Simulation summary

- nitrogen-on-oxygen substitutional defect in InGaZnO4 (amorphous), O site originally coordinated by Ga (1.89 Å), Zn (2.02 Å) and In (2.18 Å): HSE (remark: a learned potential made the glass; not checked against measurements, and a related check on crystals missed; a single hole may be bound too weakly; one site in one model) (+1/0) defect level below the bottom of the conduction band 1.33 eV, (0/-1) defect level below the bottom of the conduction band 0.89 eV, (+1/0) defect level above the top of the valence band 1.15 eV, (0/-1) defect level above the top of the valence band 1.59 eV